Simulation summary

r2SCAN meta-GGA gives an In atom (neighbours O at 2.15, 2.16, 2.20, 2.21, 2.26 and 2.35 Å; nearest metal Zn at 3.16 Å; 5.27 Å from the defect) at an O vacancy (charge +1; the missing O was bonded to 2 In and 2 Zn; nearest metals Zn at 1.9 Å, In at 2.1 Å, In at 2.4 Å, Ga at 3.0 Å and Zn at 3.4 Å) in InGaZnO4 (amorphous) (remark: not checked against measurements; a learned potential made the glass; it may ionize in a larger cell; this method's Ga and In couplings were 30 to 70% too small in two measured radicals; the isotropic part lacks core polarization; this form is never the stable one in HSE06) an isotropic ¹¹⁵In hyperfine coupling of 91.1 MHz, a principal ¹¹⁵In hyperfine value (smallest in size) of 90.3 MHz, a principal ¹¹⁵In hyperfine value (middle in size) of 90.5 MHz and a principal ¹¹⁵In hyperfine value (largest in size) of 92.5 MHz.